NiSi$_{0.5}$Ge$_{0.5}$ (Pnma), random mixed crystal | DFT (r2SCAN) | volume per atom 12.6 A^3/atom